CrBaRbH$_{6}$ (space group F$\bar{4}$3m, cubic) by DFT-r2SCAN → formation energy -0.4 eV atom⁻¹
Hf3AuN (space group Pm-3m) by DFT-r2SCAN → formation energy -1.0 eV atom⁻¹
Ag$_{3}$SeF$_{8}$ (space group C222, orthorhombic) by DFT-r2SCAN → formation energy -1.4 eV atom⁻¹
ULiRb$_{2}$S$_{4}$ (space group P2/m, monoclinic) by r2SCAN+rVV10 → formation energy -1.6 eV atom⁻¹
YPd12B4 (space group Im-3) by DFT-r2SCAN → formation energy -0.4 eV atom⁻¹
C16H13Cl5CoN4 (space group P-1) by r2SCAN+rVV10 → formation energy -0.2 eV atom⁻¹
SrCaMnSe3 (space group Cmcm) by r2SCAN+rVV10 → formation energy -1.8 eV atom⁻¹
Pd$_{9}$Nb$_{2}$Mg (space group P4/mmm, tetragonal) by DFT-r2SCAN → formation energy -0.5 eV atom⁻¹
TaTi$_{4}$Hf (space group C2/m, monoclinic) by DFT-r2SCAN → formation energy 0.1 eV atom⁻¹
Rh$_{2}$MgLa$_{2}$ (space group P4/mbm, tetragonal) by DFT-r2SCAN → formation energy -0.6 eV atom⁻¹
CaYAgS3 (space group C2/m) by DFT-r2SCAN → formation energy -1.8 eV atom⁻¹
YAuS2 (space group Pnma) by DFT-r2SCAN → formation energy -1.5 eV atom⁻¹
PuLaN$_{2}$I (space group P2$_{1}$/m, monoclinic) by DFT-r2SCAN → formation energy -1.7 eV atom⁻¹
VZrP (space group P4/nmm, tetragonal) by DFT-r2SCAN → formation energy -1.2 eV atom⁻¹
AlFrBr$_{4}$ (space group Pnma, orthorhombic) by r2SCAN+rVV10 → formation energy -1.6 eV atom⁻¹
Mg3ZnIn2 (space group Ibam) by DFT-r2SCAN → formation energy -0.1 eV atom⁻¹
AuBiSr$_{2}$O$_{6}$ (space group C2/m, monoclinic) by DFT-r2SCAN → formation energy -1.7 eV atom⁻¹
Cu$_{5}$Pd$_{5}$Sr$_{2}$ (space group Pmmm, orthorhombic) by DFT-r2SCAN → formation energy -0.3 eV atom⁻¹
BiPd$_{2}$Ca (space group Pmmn, orthorhombic) by DFT-r2SCAN → formation energy -0.6 eV atom⁻¹
Sc2Rh3O8 (space group C2/m) by DFT-r2SCAN → formation energy -2.0 eV atom⁻¹
Y3ThP4 (space group Cmmm) by DFT-r2SCAN → formation energy -1.9 eV atom⁻¹
In$_{2}$Zr$_{6}$C (space group P4/mmm, tetragonal) by DFT-r2SCAN → formation energy -0.5 eV atom⁻¹
orthorhombic MnWO3Cl2 (space group Cmcm, No. 63) by r2SCAN+U → formation energy -1.9 eV atom⁻¹
Ti$_{2}$Br$_{3}$Cl$_{3}$ (space group Pm, monoclinic) by r2SCAN+U+rVV10 → formation energy -1.6 eV atom⁻¹
NbKS$_{4}$ (space group C2/c, monoclinic) by r2SCAN+rVV10 → formation energy -1.0 eV atom⁻¹
Ga$_{3}$Rh$_{4}$YLa$_{2}$ (space group P$\bar{4}$m2, tetragonal) by DFT-r2SCAN → formation energy -0.9 eV atom⁻¹
Sn$_{2}$Li$_{6}$O$_{7}$ (space group P$\bar{1}$, triclinic) by DFT-r2SCAN → formation energy -2.0 eV atom⁻¹
TaVCr4 (space group F-43m) by DFT-r2SCAN → formation energy 0.2 eV atom⁻¹
TiCu4In (space group F-43m) by DFT-r2SCAN → formation energy -0.1 eV atom⁻¹
Na$_{5}$P$_{3}$O$_{10}$·6H$_{2}$O (space group P$\bar{1}$, triclinic) by r2SCAN+rVV10 → formation energy -1.8 eV atom⁻¹ [lab value: formation enthalpy = -1.7835 eV/atom (298.15 K)]
MnCaGe$_{3}$ (space group P6$_{3}$/mmc, hexagonal) by DFT-r2SCAN → formation energy -0.3 eV atom⁻¹
Zn$_{2}$RuY (space group Pnma, orthorhombic) by DFT-r2SCAN → formation energy -0.3 eV atom⁻¹